## amorphous In-Ga-Zn oxide (In:Ga:Zn = 4:2:3), Ga atom (neighbours O at 1.84, 1.86 and 1.89 Å; H at 1.52 Å; nearest metal In at 3.05 Å; 1.52 Å from the defect) at an O vacancy with one H 2.2 Å away (charge -1; as H on metal; the missing O was bonded to 2 In and 2 Ga; the metals nearest to the vacant site are In at 1.5 Å, Zn at 1.7 Å, In at 2.3 Å, Ga at 2.8 Å and Ga at 3.7 Å)
r²SCAN ΔSCF results
remark: not checked against measurements; a learned potential made the glass; metals trap two of the electrons, and in HSE06 such forms are almost never as stable as charge +1; without the cell's charged background, about 0.2 eV higher per unit of positive charge
Ga 2p core-level binding energy shift relative to the Ga average in the defect-free film: -0.08 eV

## a-InGaZnO4 (low density, 4.75 g/cc), Ga atom (with a share of the trapped electrons; neighbours O at 1.82, 1.86 and 1.91 Å; nearest metal In at 2.63 Å; 1.71 Å from the defect) at an O vacancy (charge 0; the missing O was bonded to 2 In and 1 Ga; nearest metals In at 1.5 Å, Ga at 1.7 Å, Zn at 2.5 Å, In at 2.7 Å and Ga at 3.0 Å)
LAK ΔSCF on r²SCAN geometries results
remark: not checked against measurements; a learned potential made the glass; includes a lasting rearrangement of the glass
Ga 2p core-level binding energy shift relative to the Ga average in the defect-free film: -0.29 eV

## amorphous Ga-Zn-O with Ga:Zn = 2:1, Ga atom (with a share of the trapped electrons; neighbours O at 1.85, 1.85 and 2.19 Å; nearest metal Zn at 2.39 Å; 2.82 Å from the defect) at interstitial H (charge -1; as a hydroxyl; nearest metals Ga at 2.5 Å, Zn at 2.5 Å, Ga at 2.5 Å, Ga at 2.7 Å and Ga at 2.8 Å)
HSE06 ΔSCF on r²SCAN geometries results
remark: not checked against measurements; a learned potential made the glass; metals trap two of the electrons; without the cell's charged background, about 0.2 eV higher per unit of positive charge
Ga 2p core-level binding energy shift relative to the Ga average in the defect-free film: -0.40 eV

## amorphous oxide with a metal composition of In:Ga:Zn = 1:4:1, Ga atom (with a share of the trapped electrons; neighbours O at 1.86, 1.86 and 1.95 Å; nearest metal In at 2.59 Å; 3.9 Å from the defect) at interstitial H (charge -1; as a hydroxyl; nearest metals Ga at 2.5 Å, Zn at 2.5 Å, Ga at 2.5 Å, Ga at 2.5 Å and Ga at 2.7 Å)
r²SCAN ΔSCF results
remark: not checked against measurements; a learned potential made the glass; metals trap two of the electrons, and in HSE06 such forms are almost never as stable as charge +1; includes a lasting rearrangement of the glass; without the cell's charged background, about 0.2 eV higher per unit of positive charge
Ga 2p core-level binding energy shift relative to the Ga average in the defect-free film: -0.25 eV